Calculated properties

* rhombohedral YAgSe₂ in R3̄m: PBEsol direction-averaged hole mass m_h (harmonic mean) 0.268 m_e, G_Hill 19.16 GPa, Hill-averaged Young's modulus 52.61 GPa, C11 119.9 GPa, C12 53.03 GPa